Simulation summary

| crystal | space group | functional | net moment [μB/atom] |
|---|---|---|---|
| triclinic Cs3KPu2Br9 | P-1, no. 2 | r2SCAN+U | 0.00 |